First-principles data

- lanthanum oxide (01-12) (space group #167): DFT (r2SCAN) surface energy σ 0.78 J/m^2
- LuLa<sub>3</sub>SrSi<sub>3</sub>O<sub>13</sub> (010) (space group #4): DFT (r2SCAN) surface energy σ 0.91 J/m^2
- ordered Ge<sub>0.125</sub>Si<sub>0.875</sub>O<sub>2</sub> (10-10) (space group #152): DFT (r2SCAN) (remark: perhaps lowered by a distortion) surface energy σ 2.19 J/m^2
- Sn<sub>3</sub>BaS<sub>4</sub> (111) (space group #6): r²SCAN+rVV10 surface energy σ 0.46 J/m^2
- CdZn2Ge3As2P4 (space group Fdd2), (132) surface: DFT (r2SCAN) surface energy σ 0.78 J/m^2
- MgCuCsTe<sub>3</sub> (110) (space group #63): r²SCAN+rVV10 (remark: perhaps lowered by a distortion) surface energy σ 0.25 J/m^2
- Pt3Ga2 (space group R-3m), (0001) surface: DFT (r2SCAN) surface energy σ 0.95 J/m^2
- Al<sub>2</sub>Zr<sub>2</sub>GeO<sub>12</sub>B<sub>2</sub> (130) (space group #5): DFT (r2SCAN) surface energy σ 1.27 J/m^2
- CuCoZr<sub>2</sub>Ge<sub>2</sub> (102) (space group #122), nonmagnetic calculation: DFT (r2SCAN) surface energy σ 2.15 J/m^2
- SrW4C4 (space group I4/m), (110) surface: DFT (r2SCAN) surface energy σ 1.78 J/m^2
- Ga<sub>2</sub>MgSiAs<sub>4</sub> (121) (space group #82): r²SCAN+rVV10 surface energy σ 0.87 J/m^2
- Nb<sub>13</sub>ScN (107) (space group #123): DFT (r2SCAN) surface energy σ 2.25 J/m^2
- HgZnSi2P4 (space group I-4), (121) surface: DFT (r2SCAN) surface energy σ 0.90 J/m^2
- Bi<sub>6</sub>Mg<sub>5</sub>CaBa<sub>3</sub> (11-22) (space group #157): DFT (r2SCAN) surface energy σ 0.51 J/m^2
- tantalum nitride (10-11) (space group #189): DFT (r2SCAN) surface energy σ 2.58 J/m^2
- Cu<sub>2</sub>AgPSe<sub>4</sub> (211) (space group #82): DFT (r2SCAN) (remark: may be polar) surface energy σ 0.29 J/m^2
- AgCu2Sc3TeSe5 (space group P31m), (11-20) surface: DFT (r2SCAN) surface energy σ 0.42 J/m^2
- In<sub>9</sub>O<sub>8</sub> (110) (space group #225): DFT (r2SCAN) surface energy σ 0.51 J/m^2
- ordered Bi<sub>2</sub>Zr<sub>0.75</sub>Ti<sub>1.25</sub>O<sub>7</sub> (011) (space group #1): DFT (r2SCAN) surface energy σ 0.87 J/m^2
- AlHg<sub>2</sub>RbTe<sub>4</sub> (0001) (space group #152): DFT (r2SCAN) (remark: may be polar) surface energy σ 0.30 J/m^2
- LiSbP2S6 (space group R3), (0001) surface: DFT (r2SCAN) surface energy σ 0.03 J/m^2
- Nb3Mo4 (space group R-3m), (10-17) surface: DFT (r2SCAN) surface energy σ 2.80 J/m^2
- In<sub>4</sub>B<sub>9</sub>Se<sub>9</sub> (101) (space group #2): DFT (r2SCAN) (remark: perhaps lowered by a distortion) surface energy σ 0.10 J/m^2
- PrK<sub>2</sub>SbS<sub>4</sub> (010) (space group #8): r²SCAN+rVV10 surface energy σ 0.61 J/m^2